Computed values

Formula  Space group  Case  Theory  Remark  Isotropic ¹⁷⁷Hf hyperfine coupling a [MHz]  Axial ¹⁷⁷Hf hyperfine coupling b (A∥ = a + 2b) [MHz]
monoclinic hafnium(IV) oxide  P2$_{1}$/c  Lu substitutional on Hf (Lu$_{\mathrm{Hf}}$), charge +1, spin 1, about C1 symmetry, nucleus: Hf with 7 O at 2.05 to 2.19 Å, 3.84 Å from the atom with the most spin  r²SCAN on HSE06 geometries  a lower, rearranged state exists; the isotropic part lacks core polarization  -10.1  0.31